Simulation summary

cubic ScPdAuGa in No. 216; revTPSS; net moment 0.00 μB/atom
trigonal Bi3SbTe6 in No. 164; r²SCAN+rVV10; net moment 0.00 μB/atom
orthorhombic Zr3BN5 in No. 47; DFT (r2SCAN); net moment 0.00 μB/atom
Ba3IrO6 in P21/c; DFT (r2SCAN); net moment 0.00 μB/atom
orthorhombic HBO2 in No. 45; r²SCAN+rVV10; net moment 0.00 μB/atom
hexagonal Ti3N in No. 180; DFT (r2SCAN); net moment 0.00 μB/atom
NbCu4 in P2/m; DFT (r2SCAN); net moment 0.00 μB/atom
tetragonal LaMn3AlN4 in No. 84; DFT (r2SCAN); net moment 0.00 μB/atom